First-principles data

At the PBEsol level, GaInPSb (R3m) (uniaxial [0001] strain of -0.8%) (remark: without LO-TO splitting) shows an ω<sub>max</sub>(Γ) of 334 cm⁻¹.

At the SevenNet-l3i5 (machine-learned potential) level, CuGeO<sub>2</sub> (Cmc2<sub>1</sub>) (remark: without LO-TO splitting) shows an ω<sub>max</sub>(Γ) of 537 cm⁻¹.

According to PET-OMAD-S+D3(BJ) (machine-learned potential), In<sub>4</sub>AlP<sub>2</sub>Sb<sub>3</sub> (R3m) (remark: without LO-TO splitting) has an ω<sub>max</sub>(Γ) of 342 cm⁻¹.

At the PET-OMat-S (machine-learned potential) level, Ba<sub>2</sub>SiVS<sub>6</sub> (P-3m1) (remark: without LO-TO splitting) shows an ω<sub>max</sub>(Γ) of 403 cm⁻¹.

At the PW91 level, a sheet of AlP (remark: without LO-TO splitting) shows an ω<sub>max</sub>(Γ) of 526 cm⁻¹.

According to MACE-MPA-0 (machine-learned potential), Li<sub>2</sub>MgNb<sub>2</sub>O<sub>7</sub> (I4/mmm) (remark: without LO-TO splitting) has an ω<sub>max</sub>(Γ) of 808 cm⁻¹.

At the PBEsol level, Mo3CrN4 (P-3m1) (remark: without LO-TO splitting) shows an ω<sub>max</sub>(Γ) of 643 cm⁻¹.

At the PET-OMat-S (machine-learned potential) level, CuAu-ordered GaAs<sub>0.5</sub>Sb<sub>0.5</sub> (P-4m2) (remark: without LO-TO splitting) shows an ω<sub>max</sub>(Γ) of 231 cm⁻¹.

According to r²SCAN+rVV10, trigonal Se (biaxially strained by -3.6% in the (0001) plane) (remark: doubtful: it relaxed to a cell whose proportions differ from the given one's by over 8%; without LO-TO splitting) has an ω<sub>max</sub>(Γ) of 218 cm⁻¹. When unstrained Se (trigonal, P3121) is measured, the highest zone-centre phonon is 237 cm⁻¹ (A1 Raman).

According to EAM (force field), CoNiAl<sub>2</sub> (P4/mmm) (biaxially strained by +2.4% in the (100) plane) (remark: without LO-TO splitting) has an ω<sub>max</sub>(Γ) of 341 cm⁻¹.

At the PET-OMat-S (machine-learned potential) level, Hf3Ti2NbN6 (Amm2) (remark: without LO-TO splitting) shows an ω<sub>max</sub>(Γ) of 678 cm⁻¹.

According to LDA, Sn3CdO4 (Cm) (remark: doubtful: it relaxed to a cell whose proportions differ from the given one's by over 8%; without LO-TO splitting) has an ω<sub>max</sub>(Γ) of 552 cm⁻¹.